Computed values

At the MACE-MPA-0 (machine-learned potential) level, InGaAl2AsSb3 (Pm, monoclinic) (uniaxial strain ∥ [010]: +2%) shows an energy difference ΔE with respect to the unstrained lattice of 2.145 meV atom⁻¹ and a σ (uniaxial, tension positive) of 1.161 GPa.